Simulation summary

According to r2SCAN, LiPd3H4(201) surface (space group Pbam) has a work function of 4.74 eV. At the r2SCAN level, the (110) surface of Ni2Cu4Ga6Al3 (space group P4/mmm) (no spin) shows a work function of 4.66 eV.